formula; symmetry; case; functional; result
trigonal Eu2H3I; P-3m1; Eu-151 Moessbauer spectrometry; r²SCAN; "isomer shift against EuF3 (Eu) -11.7 mm/s; quadrupole coupling (Eu) 8.62 mm/s; field gradient Vzz (Eu) 6.86 ×10²¹ V/m²; field gradient's asymmetry (Eu) 0.00"
monoclinic Zr2ZnGa2; C2/m; -; r²SCAN; "interband ε2 (3 eV) 14; interband ε2 (5 eV) 11"
tetragonal CsI2; I4/mmm; -; r2SCAN+rVV10; "electrons per atom (filled shells, Cs 5p) 6.0; band centre from the valence band top (filled shells, Cs 5p) -7.49 eV; electrons per atom (filled shells, I 5p) 5.4; band centre from the valence band top (filled shells, I 5p) -1.35 eV"
Tl3UPu3Se8; R-3m; -; r2SCAN+rVV10; "nearest neighbours (U–Se) 2.85 Å; nearest neighbours (Pu–Se) 2.92 Å; nearest neighbours (Tl–Se) 3.30 Å"
rhombohedral Rb5GaAs2; R-3m; -; r2SCAN+rVV10; "plasma frequency 2.20 eV; rms Fermi velocity 5.54 ×10⁵ m/s; resistivity times mean free path 59.1 ×10⁻¹⁶ Ω m²; lowest plasma frequency 2.17 eV; highest plasma frequency 2.25 eV; resistivity times mean free path along best axis 57.3 ×10⁻¹⁶ Ω m²"
monoclinic Cs3Dy2TmSe6; C2/m; -; r2SCAN+rVV10; distance to the next valence band 0.00 eV
orthorhombic Na2PuBr6; Pnnm; -; r2SCAN+rVV10; "energy above hull 0.0 meV/atom; cohesive energy 3.33 eV/atom; density 4.44 g/cm³; formation energy with spin-orbit coupling -1.689 eV/atom"
tetragonal ScHf4TaGe4; P4/m; -; r²SCAN; "mean Bader basin volume (Sc) 12.0 Å³; mean Bader basin volume (Hf) 16.1 Å³; mean Bader basin volume (Ta) 19.8 Å³; mean Bader basin volume (Ge) 22.0 Å³"
In2HfS3; P21/m; -; r2SCAN+rVV10; "states at the Fermi level per eV per atom of its element (In 5s) 0.013; states at the Fermi level per eV per atom of its element (In 5p) 0.024; states at the Fermi level per eV per atom of its element (Hf 5d) 0.010; states at the Fermi level per eV per atom of its element (S 3p) 0.006"
tetragonal Hf4PtAl; I422; -; r²SCAN; bulk modulus 138 GPa
tetragonal Ba2Tb2Cu2Ti2O11; P4/mmm; -; r²SCAN; distance to the next valence band of its spin 0.00 eV
monoclinic RbCuMgCl6; C2; -; r2SCAN with spin–orbit coupling; "valence spin splitting 4 meV; conduction spin splitting 7 meV"